Simulation summary

Within DFT (r2SCAN), the Ti-Bi compound Ti13Bi3 (Amm2) is found to have a nearest neighbours (Ti–Ti) of 2.74 Å and a nearest neighbours (Ti–Bi) of 2.84 Å.
Within r2SCAN+U, Tl2Np3TeO12 (P-1) is found to have a nearest neighbours (Np–O) of 1.89 Å, a nearest neighbours (Te–O) of 1.91 Å and a nearest neighbours (Tl–O) of 2.65 Å.
Within DFT (r2SCAN), the strontium palladium phosphide Sr4Pd3P (Pmm2) is found to have a nearest neighbours (Pd–P) of 2.46 Å, a nearest neighbours (Pd–Pd) of 2.77 Å, a nearest neighbours (Sr–Pd) of 2.99 Å and a nearest neighbours (Sr–P) of 3.06 Å.
Within DFT (r2SCAN), NiInNbS3 (Cmcm) is found to have a nearest neighbours (Ni–S) of 2.21 Å, a nearest neighbours (Nb–S) of 2.51 Å and a nearest neighbours (In–S) of 3.05 Å.
Within DFT (r2SCAN), the thallium gallium chromium oxide Tl2GaCrO6 (C2/m) is found to have a nearest neighbours (Ga–O) of 1.96 Å, a nearest neighbours (Cr–O) of 1.97 Å and a nearest neighbours (Tl–O) of 2.12 Å.
Within DFT (r2SCAN), the Y-Pt-Au-In compound Y3Pt2AuIn3 (P-62m) is found to have a nearest neighbours (Au–In) of 2.82 Å, a nearest neighbours (Pt–In) of 2.87 Å and a nearest neighbours (Y–Pt) of 3.02 Å.
Within DFT (r2SCAN), the Mg-Ni-In compound Mg3Ni2In4 (C2/m) is found to have a nearest neighbours (Ni–In) of 2.56 Å, a nearest neighbours (Mg–Ni) of 2.66 Å and a nearest neighbours (Mg–In) of 3.03 Å.
Within r2SCAN+rVV10, TaMoSe2S2 (P-6m2) is found to have a nearest neighbours (Ta–S) of 2.47 Å and a nearest neighbours (Mo–Se) of 2.53 Å.
Within DFT (r2SCAN), the thallium aluminum tin fluoride TlAlSn2F8 (P-1) is found to have a nearest neighbours (Al–F) of 1.80 Å, a nearest neighbours (Sn–F) of 2.17 Å and a nearest neighbours (Tl–F) of 2.84 Å.
Within DFT (r2SCAN), the Ba-Mg-Zn compound Ba2Mg6Zn3 (P-62m) is found to have a nearest neighbours (Mg–Zn) of 2.78 Å and a nearest neighbours (Ba–Zn) of 3.58 Å.
Within DFT (r2SCAN), the hafnium manganese arsenide HfMnAs (P21/m) is found to have a nearest neighbours (Mn–As) of 2.48 Å and a nearest neighbours (Hf–As) of 2.73 Å.
Within r2SCAN+U, the silver zinc nickel fluoride AgZnNiF6 (C2/c) is found to have a nearest neighbours (Zn–F) of 1.95 Å, a nearest neighbours (Ni–F) of 1.97 Å and a nearest neighbours (Ag–F) of 2.13 Å.
Within r2SCAN+rVV10, Ba6Se3SCl2 (C2/m) is found to have a nearest neighbours (Ba–S) of 3.17 Å, a nearest neighbours (Ba–Se) of 3.20 Å and a nearest neighbours (Ba–Cl) of 3.26 Å.
the gallium tin selenide Ga4SnSe7 (Pc) was studied in r2SCAN+rVV10, where its nearest neighbours (Ga–Se) equals 2.35 Å and its nearest neighbours (Sn–Se) equals 2.78 Å.
Within DFT (r2SCAN), Co3IrSi2 (Pmc21) is found to have a nearest neighbours (Co–Si) of 2.24 Å and a nearest neighbours (Ir–Si) of 2.41 Å.
Within DFT (r2SCAN), SrFe5P3 (Cmcm) is found to have a nearest neighbours (Fe–P) of 2.27 Å, a nearest neighbours (Fe–Fe) of 2.39 Å and a nearest neighbours (Sr–P) of 3.06 Å.
Within r2SCAN+U+rVV10, the sodium iron chloride NaFe2Cl6 (C2) is found to have a nearest neighbours (Fe–Cl) of 2.18 Å and a nearest neighbours (Na–Cl) of 2.67 Å.
Within DFT (r2SCAN), the barium gold tin antimonide Ba2Au6SnSb (C2/m) is found to have a nearest neighbours (Au–Sn) of 2.73 Å, a nearest neighbours (Au–Sb) of 2.81 Å and a nearest neighbours (Ba–Au) of 3.38 Å.
the silver indium sulfide AgIn5S8 (C2) was studied in r2SCAN+rVV10, where its nearest neighbours (In–S) equals 2.43 Å and its nearest neighbours (Ag–S) equals 2.52 Å.
SrLaSe2F (P4/nmm) was studied in r2SCAN+rVV10, where its nearest neighbours (Sr–F) equals 2.50 Å and its nearest neighbours (La–Se) equals 2.73 Å.
Within DFT (r2SCAN), the Hf-Nb-Al compound HfNbAl2 (P4/mmm) is found to have a nearest neighbours (Al–Al) of 2.91 Å and a nearest neighbours (Hf–Nb) of 2.91 Å.
Within DFT (r2SCAN), the zirconium gallium antimonide ZrGaSb (Fdd2) is found to have a nearest neighbours (Zr–Ga) of 2.86 Å and a nearest neighbours (Ga–Sb) of 2.88 Å.
Within r2SCAN+rVV10, C7H8O3 (P-1) is found to have a nearest neighbours (H–O) of 0.99 Å, a nearest neighbours (C–H) of 1.08 Å and a nearest neighbours (C–O) of 1.25 Å.
Pd2Sn (Pnma) was studied in DFT (r2SCAN), where its nearest neighbours (Pd–Sn) equals 2.67 Å.
Within r2SCAN+rVV10, Tl5YBr8 (P1) is found to have a nearest neighbours (Y–Br) of 2.82 Å and a nearest neighbours (Tl–Br) of 3.11 Å.
the copper aluminum sulfide Cu4AlS4 (I-42m) was studied in DFT (r2SCAN), where its nearest neighbours (Al–S) equals 2.30 Å and its nearest neighbours (Cu–S) equals 2.31 Å.
MnPd12Cu3 (P4/mmm) was studied in DFT (r2SCAN), where its nearest neighbours (Pd–Cu) equals 2.71 Å, its nearest neighbours (Pd–Pd) equals 2.71 Å and its nearest neighbours (Mn–Pd) equals 2.73 Å.
Na6OSI2 (Fm-3m) was studied in DFT (r2SCAN), where its nearest neighbours (Na–O) equals 2.29 Å, its nearest neighbours (Na–S) equals 2.67 Å and its nearest neighbours (Na–I) equals 3.51 Å.
Rb2SrNpTe4 (P2/m) was studied in r2SCAN+rVV10, where its nearest neighbours (Np–Te) equals 3.04 Å, its nearest neighbours (Sr–Te) equals 3.29 Å and its nearest neighbours (Rb–Te) equals 3.56 Å.
the Mg-Pd-In compound Mg3Pd2In4 (C2/m) was studied in DFT (r2SCAN), where its nearest neighbours (Pd–In) equals 2.73 Å and its nearest neighbours (Mg–Pd) equals 2.86 Å.
KLiWO4·H2O (Pbca) was studied in DFT (r2SCAN), where its nearest neighbours (O–H) equals 0.98 Å, its nearest neighbours (W–O) equals 1.76 Å, its nearest neighbours (Li–O) equals 1.90 Å and its nearest neighbours (K–O) equals 2.78 Å.
Within r2SCAN+rVV10, the lead mercury oxide PbHgO (P4/nmm) is found to have a nearest neighbours (Pb–O) of 2.32 Å and a nearest neighbours (Hg–Hg) of 3.25 Å.